First-principles data

Compound, Space group, Method, Result
BrCaO₂Pu, #11, DFT (r2SCAN), nearest neighbours (Pu–O) 2.17 Å; nearest neighbours (Ca–O) 2.28 Å; nearest neighbours (Ca–Br) 3.07 Å
IrNb₃S₈, #12, r²SCAN+rVV10, states at Fermi level with spin-orbit coupling 0.26 per eV per atom; cohesive energy with spin-orbit coupling 5.25 eV/atom